Formula; Symmetry; Functional; Theoretical density [g/cm3]; Energy above the convex hull of competing phases [meV atom⁻¹]; E_coh [eV per atom]; Total DOS at the Fermi energy [per eV per atom]
Ti2ZnN; Cmcm; r2SCAN; 5.78; -12; 5.08; 0.52